Ba1 Pd1 Si1 (space group P213, No. 198), (111) slab, top layer Ba, then Pd and, on the other side, top layer Si, then 3 Pd | DFT-r2SCAN | average surface energy of the two slab faces 1.01 J m⁻² | mean tensile surface stress τ (in-plane average) 0.4 N/m
In2 O5 V1 (space group Pna21, No. 33) | r2SCAN+U | nearest-neighbour V–O distance 1.74 Å | nearest-neighbour In–O distance 2.11 Å
ordered ZnSiAs1.5P0.5 (space group C2, No. 5), H interstitial (H_{i}) | r2SCAN with HSE06 band edges | (+/−) defect level above the top of the valence band 0.94 eV | (+/−) defect level below the bottom of the conduction band 0.85 eV
HgBeS2 (space group I-42d), (110) surface, ending in S over HgBe | DFT-r2SCAN | vertical relaxation of surface sulfur (negative towards the centre of the slab) 0.10 Å
F6 Ru1 Sr1 (space group P-1, No. 2), (1-10) slab, top layer F, then F and F | DFT-r2SCAN | magnetic moment within the atomic spheres of the uppermost Ru atoms 1.16 μB
S1 V2 (space group P4/nmm, No. 129), (001) slab, top layer S, then V | r2SCAN+rVV10 | magnetic moment within the atomic spheres of the uppermost V atoms 0.67 μB
La4 N2 Se3 (space group C2/c, No. 15), N antisite on the Se site (N_{Se}), Wyckoff 4e, x = 0, y = 0.4, z = 0.25 | DFT-HSE06 | (3+/+) defect level above the top of the valence band 0.76 eV | (3+/+) defect level below the bottom of the conduction band 1.63 eV | (+/−) defect level above the top of the valence band 1.08 eV | (+/−) defect level below the bottom of the conduction band 1.31 eV
Y5Cu2Te (space group I4/mcm), neutral Te vacancy, Te-rich | DFT-r2SCAN | formation energy E_f 4.40 eV